| Crystal | Space group | Functional | Bare plasma frequency ω$_{pl}$ [eV] | rms Fermi velocity ⟨v_F²⟩^(1/2) [×10⁵ m/s] | ρλ [×10⁻¹⁶ Ω m²] | ħω_p,min [eV] | Plasma frequency along the direction where it is highest [eV] | Product of resistivity and electron mean free path along the most favourable axis [×10⁻¹⁶ Ω m²] |
|---|---|---|---|---|---|---|---|---|
| FePtO4 | Cmmm | r²SCAN+U | 2.39 | 2.42 | 22.3 | 1.51 | 2.77 | 17.1 |
| La2B5 | P21/c | r2SCAN | 2.14 | 2.99 | 35.1 | 1.99 | 2.34 | 28.8 |